{"compound": "Na4HClBr2", "space_group": "#10", "method": "SevenNet-0 (machine-learned potential)", "modulus of rigidity (Hill average) [GPa]": 13.70, "Hill-averaged Young's modulus [GPa]": 34.79, "Poisson's ratio (Hill)": 0.270, "aggregate compressional wave velocity V_P [km s⁻¹]": 4.127, "polycrystalline transverse sound velocity [km s⁻¹]": 2.318, "Debye temperature Θ_D from the average sound velocity [K]": 268.3}